First-principles data

GeSi3 [P-4m2], Zr on Ge's site, an ordered alloy
functional: HSE06 hybrid DFT
distance between Zr and its nearest neighbor Si in the 0 charge state: 2.53 Å
Zr displacement from the ideal lattice site, charge state 0: 0.92 Å